According to PBE+D3(BJ), a 2D sheet of Hf₂ZrSe₆ (space group R-3, #148) (2L) has a mean NN distance of 2.673 Å, a thickness between the outermost atoms of 9.272 Å and an avg. interlayer spacing of 6.091 Å.